Simulation summary

nickel(II) sulfide (space group P6_3/mmc, hexagonal), on the lattice of NiSe by r2SCAN+rVV10 => total magnetic moment per atom 0.8 Bohr magnetons per atom
Co5Mo3 (space group R32, rhombohedral), on the lattice of W5Mo3 by DFT-PBEsol => total magnetic moment per atom 0.5 Bohr magnetons per atom
CrN6Nb3Ti2 (space group P3m1, trigonal), -1% uniaxial strain along [11-20] by DFT-PBEsol => total magnetic moment per atom 0.2 Bohr magnetons per atom
NiO6Sr2Te (space group P4/mbm, tetragonal) by DFT-r2SCAN => total magnetic moment per atom 0.1 Bohr magnetons per atom